DFT results

monoclinic CoAs2
functional: r²SCAN+rVV10
modulus of rigidity (G): 107 GPa
Young's modulus of elasticity: 258 GPa

orthorhombic TaNb2Ga (No. 65)
functional: r²SCAN
modulus of rigidity (G): 59 GPa
Young's modulus of elasticity: 159 GPa

rhombohedral BaSb2B2O7 (No. 155)
functional: r²SCAN
modulus of rigidity (G): 36 GPa
Young's modulus of elasticity: 94 GPa

orthorhombic MgGaH5 (No. 62)
functional: r²SCAN+rVV10
modulus of rigidity (G): 15 GPa
Young's modulus of elasticity: 35 GPa

monoclinic ZnZrNb2O8 (No. 15)
functional: r²SCAN
modulus of rigidity (G): 58 GPa
Young's modulus of elasticity: 153 GPa

orthorhombic Ti2AlGe3 (No. 59)
functional: r²SCAN
modulus of rigidity (G): 87 GPa
Young's modulus of elasticity: 210 GPa

triclinic Zr3V4Fe2 (No. 2)
functional: r²SCAN
modulus of rigidity (G): 47 GPa
Young's modulus of elasticity: 124 GPa

Ca2Rh3P (P4132)
functional: r²SCAN
modulus of rigidity (G): 48 GPa
Young's modulus of elasticity: 129 GPa

orthorhombic Mg2InAsN4 (No. 31)
functional: r²SCAN
modulus of rigidity (G): 74 GPa
Young's modulus of elasticity: 190 GPa

MoSi2-type FeAl2 (No. 139)
functional: r²SCAN
modulus of rigidity (G): 120 GPa
Young's modulus of elasticity: 274 GPa

hexagonal CoRu3 (No. 194)
functional: r²SCAN
modulus of rigidity (G): 155 GPa
Young's modulus of elasticity: 395 GPa

tetragonal Tl2MnSnTe4 (No. 121)
functional: r²SCAN+rVV10
modulus of rigidity (G): 15 GPa
Young's modulus of elasticity: 37 GPa

orthorhombic MnFe2Ge2 (No. 51)
functional: r²SCAN
modulus of rigidity (G): 71 GPa
Young's modulus of elasticity: 175 GPa

1T-GeTe2 (No. 164)
functional: r²SCAN+rVV10
modulus of rigidity (G): 9 GPa
Young's modulus of elasticity: 25 GPa

tetragonal PtAl5 (No. 140)
functional: r²SCAN
modulus of rigidity (G): 64 GPa
Young's modulus of elasticity: 162 GPa

tetragonal Ba3Ag2 (No. 139)
functional: r²SCAN+rVV10
modulus of rigidity (G): 10 GPa
Young's modulus of elasticity: 25 GPa